Simulation summary

Compound & Symmetry & Case & Functional & Remark & Result \\
\hline
non-crystalline In–Ga–Zn oxide with [In]:[Ga]:[Zn] = 10:1:1 & - & O atom (bonded to 4 In at 2.14 to 2.24 Å), pristine structure from quench run 2 & HSE06 on r2SCAN geometries & such values missed their lab check; a learned potential made the glass & ¹⁷O C_Q -2.64 MHz \\
SiH$_{3}$ adsorbed on Si-terminated t-WSi$_{2}$(112) & - & - & rev-vdW-DF2 & this method missed its lab check; some starts fell apart, so it may be short-lived & formation energy referenced to gas-phase SiH$_{4}$ and H$_{2}$ -0.83 eV \\
gaseous HfCp⁺ & - & singlet, cation of: (cyclopentadienyl)hafnium & ωB97X-D3(BJ) & a ground state's spin is unsure & distance from the Hf centre to the nearest ligand C atom 2.400 angstrom; longest center-to-ligand Hf–C distance 2.446 angstrom \\
gas-phase reaction MgCp2 + NH3 → MgCp(NH2) + CpH & - & - & transition-state theory on PBE0-D3(BJ) & not checked against measurements; the saddle lies below the separated products; the barrier from the reactants' complex may be much higher & log10 of the pseudo-first-order rate constant in s⁻¹ at 100 Pa of co-reactant and 200 °C -5.1; log10 of the pseudo-first-order rate constant in s⁻¹ at 100 Pa of co-reactant and 300 °C -3.6; log10 of the pseudo-first-order rate constant in s⁻¹ at 100 Pa of co-reactant and 400 °C -2.5 \\
m-HfO$_{2}$ & - & complex of a vacant O site and a La dopant on a Hf site, charge 0, spin 1/2, on the O site with 3 Hf at a mean 2.08 Å, about C1 symmetry, nucleus: Hf with 6 O at 2.01 to 2.24 Å, 3.57 Å from the atom with the most spin & PBEsol on HSE06 geometries & - & N↑ − N↓ in the atom's Voronoi cell 0.224 electrons \\
Al(CH$_{3}$)$_{3}$* → Al(CH$_{3}$)$_{2}$* + CH$_{3}$* on Mo(111) & - & - & harmonic transition-state theory on r2SCAN+rVV10//rev-vdW-DF2 & the same calculation in rev-vdW-DF2 missed its lab check on barriers & base-10 logarithm of the forward reaction rate constant in s⁻¹ at 200 °C 8.2; base-10 logarithm of the forward reaction rate constant in s⁻¹ at 300 °C 9.0; base-10 logarithm of the forward reaction rate constant in s⁻¹ at 400 °C 9.6; log₁₀(k_−1/s⁻¹), reverse step, per site with θ = 1 for each reacting adsorbate, T = 300 °C 8.6; reactive sticking coefficient at 300 °C (log10) 0.0 \\
gas-phase dissociation HfMe4⁻ → HfMe3 + CH3⁻ & - & - & ωB97M-V//ωB97X-D3(BJ) & not checked against measurements; the ion is at best metastable & reaction energy for dissociation at 0 K 3.22 eV \\
aqueous reaction with reactants HF and SiCl(OH)$_{3}$ and products HCl and SiF(OH)$_{3}$ & - & 1 M undissociated species in pure water, implicit solvent only & DLPNO-CCSD(T)/CBS//B3LYP-D4 plus ωB97M-V/SMD solvation & checked against only a few measurements; the continuum hydrates HF too weakly & ΔG$_{rxn}$ at 25 °C -45.4 kJ mol⁻¹ \\
amorphous silicon oxycarbide with 9% C and no H (modelled as Si42C10O64) & - & reaction Si-O + NH3 → Si-NH2 + H-O of one molecule with one Si-O bond, at one 1.66 Å bond picked as typical, with the attacked Si bonded to 3 O and 1 C, and the leaving O to 2 Si at an angle of 129° to the bond & rev-vdW-DF2 on r2SCAN+rVV10 geometries & barely checked against measurements; the glass is a bond-switching model; probably about 0.2 eV too low, to judge by coupled cluster on molecules & transition-state energy relative to the gas-phase molecule and pristine glass 1.41 eV \\
gaseous TiF4(NH3) & - & name: amminetetrafluorotitanium & ωB97M-V//ωB97X-D3(BJ) & - & Ti 3d character of the added electron's orbital in the geometry-optimised anion 75 %; F 2p character of the added electron's orbital in the geometry-optimised anion 13 %; fraction of the relaxed anion's excess-electron orbital outside the occupied free-atom shells 10 %; rms radius of the added electron's orbital at the anion equilibrium geometry 1.1 angstrom \\
aqueous-phase complex formation equilibrium [Co(H$_{2}$O)$_{6}$]³⁺ + C$_{6}$H$_{4}$N$_{3}$⁻ ⇄ [Co(C$_{6}$H$_{4}$N$_{3}$)(H$_{2}$O)$_{5}$]²⁺ + H$_{2}$O & - & ligand, in any protonation state: benzotriazole & ωB97M-V/SMD//B3LYP-D4 with no outer waters & this method missed its lab check; the method's mean absolute error on like measurements is 8.1 log units; a ligand is largely a radical, so the oxidation state is only formal & log K for binding at 25 °C 25.0; standard free energy of reaction (ΔG°_r, 25 °C) -142.7 kJ mol⁻¹ \\
Si(111) surface with all other surface sites capped by H & - & reaction SiH2Cl2(g) → SiH2Cl* + Cl* (dissociative adsorption) at two neighbouring top atoms (bare Si and bare Si), periodic surface cell, 1.15 nm² & RPBE//r2SCAN+rVV10 & r2SCAN+rVV10 missed its lab check on barriers & activation energy from the adsorbed state 0.02 eV; transition-state energy relative to the separated reactants 0.20 eV; backward reaction barrier 2.04 eV; ΔE‡_overall, largest rise from any state to a subsequent one 0.20 eV \\
slab model of the orthorhombic Pbcn Hf$_{0.5}$Zr$_{0.5}$O$_{2}$ (100) surface (free-standing, 6 cation layers) & - & layered order with alternate Hf and Zr planes, 4.9 × 5.7 × 5.2 Å reference cell for indices, +3% biaxial lattice strain, no surface passivation & one-shot HSE06 on r2SCAN+rVV10 orbitals and geometries & not checked against measurements & surface formation energy (mean of both faces, relative to the equally strained crystal) 1.6 J/m2; energy relative to the unstrained bulk monoclinic (P21/c) phase 634.9 meV per cation; total energy of the uncleaved crystal at matching strain relative to that of undeformed monoclinic bulk (space group P21/c) 108.5 meV per cation \\
ZnF$_{2}$ (110) with one ZnF$_{2}$ unit added & - & reaction Zn* + 2 F* + SiCl4(g) → ZnFCl(g) + SiFCl3(g) at the added Zn atom (originally bonded to 5 F), 1.65 nm^2 surface supercell & RPBE//r2SCAN+rVV10 & r2SCAN+rVV10 missed its lab check on which materials etch & overall ΔE per removed atom -0.36 eV \\
Si(OH)$_{3}$(OGe(OH)$_{3}$) → Si(OH)$_{3}$(OP(O)(OH)$_{2}$) step in water (H$_{3}$PO$_{4}$ consumed, Ge(OH)$_{4}$ produced) & - & 1 M undissociated species in pure water, implicit solvent only & r2SCAN-D4/SMD//B3LYP-D4 & checked against only a few measurements & ΔG$_{rxn}$ at 25 °C 3.0 kJ mol⁻¹ \\
InGaZnO$_{4}$ (amorphous, low density, 4.75 g/cm³) & - & Zn atom (bonded to 4 O; 3.81 Å from the defect) at interstitial H (charge -1; as H on metal; nearest metals Zn at 1.6 Å, In at 2.5 Å, Zn at 2.7 Å, Zn at 3.0 Å and In at 3.1 Å) & r2SCAN & not checked against measurements; a learned potential made the glass; usually not the lowest form at this charge; includes a lasting rearrangement of the glass; without the cell's charged background, about 0.2 eV higher per unit of positive charge; with the core hole its sign may differ & Zn 1s XPS binding energy shift (initial-state approximation) referenced to the mean of all Zn sites in the defect-free film -0.31 eV; initial-state Zn 1s core-level binding energy shift relative to the same atom in the defect-free structure 0.04 eV \\
solid W(C12H18)(CO)3 (C12H18 has SMILES Cc1c(C)c(C)c(C)c(C)c1C) & - & molecular crystal, space group Pbca, 8 formula units per primitive cell, hypothetical packing copied from the Cr analogue & rev-vdW-DF2 & this method missed its lab check on differences between like compounds; this functional's sublimation energies depend on the pseudopotentials & static sublimation energy without vibrational contributions 132.9 kJ mol⁻¹; approximate solid-to-gas enthalpy change at 298 K (static energy change − 2RT) 127.9 kJ mol⁻¹; negative of the intermolecular contribution to the lattice energy (−U$_{inter}$) 136.2 kJ mol⁻¹; single-molecule energy change on optimisation in vacuo from the solid-state geometry -3.3 kJ mol⁻¹ \\
InP (F-43m) with Se on 1.56% of the P sites (3.1×10²⁰ cm⁻³) & - & periodic array of neutral dopants, at the undoped r2SCAN+rVV10 lattice, no spin-orbit coupling & TASK on r2SCAN geometries & the same calculation in HSE06 missed its lab check & calculated change in E$_{g}$ with doping (host-like valence edge to host-like conduction edge) -0.031 eV \\
product complex (PC) for IrCl₃ + HI → IrCl₂I + HCl (protolysis, gas phase) & - & triplet & ωB97X-D3(BJ) & - & length of the Ir–Cl bond that is cleaved in the reaction 2.44 angstrom; Ir–Cl Mayer BO (bond cleaved in the reaction) 0.43; length of the H–I bond that is cleaved in the reaction 5.10 angstrom; H–I Mayer BO (bond cleaved in the reaction) 0.00; r_Ir–I (bond formed during the reaction) 2.46 angstrom; Mayer bond order of the new Ir–I bond made by the reaction 1.32 \\
alpha-quartz SiO2 & P3221 & P on Si's site, net spin 0 μB at charge +1 and 1 μB at charge 0 & HSE06 & one charge is never the lowest (negative U) & configuration-coordinate difference ΔQ between the q = +1 and q = 0 equilibrium geometries 4.71 amu^½ Å; largest single-atom relaxation between charge states +1 and 0 0.54 angstrom \\
bare Ru(0001) & - & ordered monolayer of the carboxylic acid C12H24O3 (R-COOH → RCOO* + ½ H2, R = 11-hydroxyundecyl), 4.54 molecules per nm², 2 per cell & optB88-vdW on rev-vdW-DF2 geometries & this kind of calculation missed its lab check; such changes were mostly too negative; noisy by about 0.05 eV & WF shift vs. uncoated substrate -1.82 eV \\
InP (F-43m) with Mg on 3.12% of the In sites (6.1×10²⁰ cm⁻³) & - & periodic array of neutral dopants, at the undoped r2SCAN+rVV10 lattice, no spin-orbit coupling & TASK on r2SCAN geometries & not checked against measurements & number of free holes contributed by each dopant atom 1 \\
CuAu-I Ga$_{0.5}$Al$_{0.5}$As & - & Cr dopant on an Al site, chemically ordered alloy & r2SCAN & - & QTAIM charge of the Cr atom with the defect in the +1 charge state 1.03 e; QTAIM charge of the Cr atom with the defect in the 0 charge state 1.02 e; QTAIM charge of the Cr atom with the defect in the -1 charge state 0.93 e; QTAIM charge of the Cr atom with the defect in the -2 charge state 0.76 e \\
HN(CH$_{3}$)$_{2}$* → N(CH$_{3}$)$_{2}$* + H* on the Si-terminated C54-TiSi$_{2}$(111) surface & - & - & optB88-vdW//rev-vdW-DF2 & not checked against measurements & ΔE$_{rxn}$ (species adsorbed separately) -0.21 eV \\
non-crystalline In-Ga oxide of metal composition In:Ga = 1:1 & - & In atom (with a share of the trapped electrons; neighbours O at 2.16, 2.20, 2.24, 2.25 and 2.30 Å; nearest metal Ga at 2.95 Å; 3.12 Å from the defect) at an O vacancy holding one H (charge -1; as H on metal; the missing O was bonded to 1 In and 2 Ga; nearest metals Ga at 1.9 Å, Ga at 2.0 Å, In at 2.2 Å, In at 3.1 Å and Ga at 3.2 Å) & LAK on r2SCAN geometries & such values missed their lab check, which had only other elements; a learned potential made the glass; it may ionize in a larger cell; metals trap two of the electrons, and in HSE06 such forms are almost never as stable as charge +1 & ¹¹⁵In NQCC (C_Q) -155 MHz; electric field gradient asymmetry parameter 0.41 \\
HfO$_{2}$ with the monoclinic P21/c structure, La acceptors on 6.25% of the cation sublattice, O-site vacancies (1.56%) providing charge compensation & - & coherent with the (111) plane of the polar phase at +1% biaxial strain, in its own most stable orientation, one SQS supercell (Hf$_{30}$La$_{2}$O$_{63}$) & r2SCAN & not checked against measurements & min(a$_{pc}$, b$_{pc}$, c$_{pc}$) 4.964 angstrom; intermediate-length cell edge in the pseudocubic setting 5.128 angstrom; largest pseudocubic lattice parameter 5.313 angstrom \\
reaction Si3H8* + I* → SiH3SiH2SiH2* + HI* on Si-terminated ZrSi2(021) (axes c < a < b) & - & - & RPBE//rev-vdW-DF2 & not checked against measurements; a pose with a barely broken bond is lower & ΔE$_{rxn}$ (species adsorbed separately) 0.51 eV \\
CHC(O)CH$_{2}$O(ads) → CH$_{2}$C(CH)O(ads) + O(ads) on the Cu(111) surface & - & - & optB88-vdW//rev-vdW-DF2 & not checked against measurements & ΔE$_{rxn}$ (species adsorbed separately) 0.54 eV \\
gaseous α-terpinene & - & name: 1-isopropyl-4-methyl-1,3-cyclohexadiene & ωB97X-D3(BJ) & - & Hirshfeld charge on each CH$_{2}$ group 0.02 e \\
isolated Na⁰–Ti⁰ atom pair & - & CM-frame energies, classical scattering off the repulsive wall of the lowest electronic state found & scalar-relativistic LDA & not checked against measurements & σ$_{MT}$(E = 100 eV) 2.83 Å²; σ$_{MT}$(E = 300 eV) 1.48 Å²; σ$_{MT}$(E = 1000 eV) 0.685 Å²; σ$_{MT}$(E = 3000 eV) 0.298 Å² \\
reaction Hdmap* → dmap* + H* on Ni-terminated δ-Ni2Si(100) (axes b < a < c) & - & Hdmap: 1-dimethylamino-2-propanol, dmap: 1-dimethylamino-2-propoxide & r2SCAN+rVV10//rev-vdW-DF2 & the same calculation in rev-vdW-DF2 missed its lab check & activation energy from the adsorbed reactant 0.96 eV; E$_{TS}$ relative to the gas-phase reactant -1.16 eV \\
β-Si3N4(0001) with 6.0 NH2 and 6.0 NH per nm² & - & C atom (in C5H7O2, which has no bond to the surface; bonded to H and 2 C) of reacted acetylacetone (enol) (split into C5H7O2 (with no bond to the surface) and H (on N)), coverage 0.67 per nm² & r2SCAN on r2SCAN+rVV10 geometries & other products may be lower & initial-state Bader charge of C (no core hole) -0.04 e; Bader charge on C in the core-hole state, including the charge of the hole -1.24 e; Bader electrons gained by the adsorbate upon core-hole creation (overestimates the charge transfer) 0.09 \\